[r2SCAN+rVV10] fully strained (unrelaxed in-plane) epitaxial Pt layer on Ir(100): misfit strain ε_m of the film, referenced to its own fcc (100) (tensile positive) = -2.3 %